According to DD-PBE0 on HSE06 geometries, Hf$_{Al}$-Si$_{Al}$ in wurtzite AlN in P6$_3$mc (charge -1, spin 1/2, about Cs symmetry, nucleus: Al with 4 N at 1.86 to 1.89 Å, 3.36 Å from the atom with the most spin, mean of 2 alike) has an e²qQ/h of ²⁷Al of -2.08 MHz and a spin density integrated over the atom's Voronoi cell of 0.007 electrons.